1. Cr3SeI6Br in P3m1, No. 156: HSE calculated band gap energy Eg of the free-standing monolayer 1.47 eV
2. Cu3As0.125Sb0.875Se4 in I-42m, No. 121, randomly substituted solid solution: r²SCAN cell volume per atom 22.5 Å^3/atom
3. silver scandium sulfide AgScS2 in P-3m1, No. 164, S vacancy: HSE (remark: further charges may be stable) (0/2+) thermodynamic transition level above the valence band edge 1.05 eV, (0/2+) thermodynamic transition level below the conduction band edge 0.89 eV
4. strontium calcium zinc fluoride SrCaZn2F8 in I-4, No. 82, (101) slab, top layer F, then Zn, F, F and SrF and, on the other side, top layer F, then Zn: r²SCAN mean surface excess energy per unit area 0.64 J m-2, E − E_VBM of occupied surface states 0.68 eV, average of the principal surface stresses (mean of both faces, tension positive) 0.8 N/m
5. ytterbium gold silicide YbAu2Si2 in I4/mmm, No. 139, (001) slab, top layer a half layer of Au, then Si: r²SCAN E_vac − EF 4.57 eV
6. indium aluminum oxide InAlO3 in P6_3/mmc, No. 194, (10-10) slab, top layer AlO2, then In2O2: r²SCAN surface energy σ 1.21 J m-2
7. Ba2ScO3F in I4mm, No. 107, N at the O position, at (0, 0, 0.48) on Wyckoff site 2a, growth optimized to form this defect: r2SCAN with HSE06 band edges formation energy (EF = Eg/2) 1.63 eV
8. CsSbSe2(010) in P2_1/c, No. 14, top layer a half layer of Se, then Sb, Se, Cs, Cs, Se, Sb, 2 Se and Sb, from the bulk band edges: HSE conduction band minimum below the vacuum level 4.00 eV
9. rhombohedral BaTiO3, Ru interstitial: r2SCAN with HSE06 band edges (remark: further charges may be stable) (3+/4+) thermodynamic transition level above the valence band edge 1.39 eV, (3+/4+) thermodynamic transition level below the conduction band edge 2.57 eV, (2+/3+) thermodynamic transition level above the valence band edge 1.91 eV, (2+/3+) thermodynamic transition level below the conduction band edge 2.05 eV, (1+/2+) thermodynamic transition level above the valence band edge 2.12 eV, (1+/2+) thermodynamic transition level below the conduction band edge 1.84 eV
10. erbium cobalt boride ErCo2B2 in I4/mmm, No. 139, (001) slab, top layer a half layer of Er, then B: r²SCAN E_vac − EF 2.03 eV
11. barium manganese sulfide Ba2MnS3 in Pnma, No. 62, (101) slab, top layer Mn, then 2 S: r2SCAN+rVV10 surface energy σ 0.76 J m-2
12. Li2CN2 in I4/mmm, No. 139, H interstitial: r2SCAN with HSE06 band edges (1-/1+) thermodynamic transition level above the valence band edge 2.78 eV, (1-/1+) thermodynamic transition level below the conduction band edge 2.11 eV
13. YFe2Si2 in I4/mmm, (001) surface, ending in Y over Si: r²SCAN E_vac − EF 2.59 eV
14. Ca2CoTeO6(001) in P2_1/c, No. 14, top layer a half layer of Ca2O2, then 2 O, from the bulk band edges: r2SCAN+U VBM depth below vacuum 4.31 eV
15. yttrium molybdenum oxide Y2MoO6 in C2/c, No. 15, (010) slab, top layer 2 O, then 2 O, 2 O and Y, from the bulk band edges: r²SCAN VBM depth below vacuum 7.09 eV
16. copper indium aluminum sulfide Cu2InAlS4 in I-4, No. 82, antisite Al on the In sublattice, in the growth regime where the defect forms most readily: r2SCAN with HSE06 band edges formation energy (EF = Eg/2) 0.06 eV
17. zinc-blende InAs in F-43m, interstitial H, in the growth that favours it most: r2SCAN+rVV10 with HSE06 band edges defect formation energy ΔHD,q (q = +1, EF = EV) 1.21 eV, defect formation energy ΔHD,q (q = 0, EF = EV) 1.63 eV
18. sulvanite-type Cu3TaS4, Tb at the Cu position: r2SCAN with HSE06 band edges (remark: 4f levels left out) (1+/2+) thermodynamic transition level above the valence band edge 1.20 eV, (1+/2+) thermodynamic transition level below the conduction band edge 1.72 eV, (0/1+) thermodynamic transition level above the valence band edge 2.05 eV, (0/1+) thermodynamic transition level below the conduction band edge 0.87 eV, (1-/0) thermodynamic transition level above the valence band edge 2.72 eV, (1-/0) thermodynamic transition level below the conduction band edge 0.20 eV
19. 8H-ZnS in P6_3mc, No. 186, P at the S position, Wyckoff 2b, x = 1/3, y = 2/3, z = 0.22, at the chemical potential limit most favourable to the defect: r2SCAN with HSE06 band edges formation energy (EF = Eg/2) 0.61 eV
20. Ni3In2Se2 in R-3m, In and Ni on each other's sites, charge: 0: r²SCAN (remark: ends as another defect, in which an exchanged atom lies far from the site that it was given) formation energy of a close antisite pair 2.95 eV
21. Sc-Au compound ScAu in Pm-3m, No. 221, Se at infinite dilution: r²SCAN (remark: it replaces Au; with a chemical potential of -1.28 eV for the replaced atom) impurity solution energy relative to its pure element -2.16 eV
22. TiSn3O8 in Immm, (001) surface, ending in 2 O over TiSn3O4: r²SCAN surface LUMO depth below the bulk conduction band minimum 0.13 eV, isotropic part of the surface stress tensor (positive for tension) 0.8 N/m
23. potassium cadmium antimonide KCdSb in P4/nmm, No. 129, antisite K on the Cd sublattice, in the growth regime where the defect forms most readily: r2SCAN+rVV10 with HSE06 band edges formation energy (EF = Eg/2) 0.86 eV
24. brannerite-type CdV2O6 in C2/m, interstitial H: r2SCAN with HSE06 band edges ZPL (h⁺ capture at q = 0) 2.44 eV, Franck-Condon shift dFC for capture of a hole by a center of charge 0 0.76 eV, emission maximum assuming radiative hole capture by a center of charge 0 1.68 eV, emission linewidth at 300 K for hole capture by the 0 charge state 0.60 eV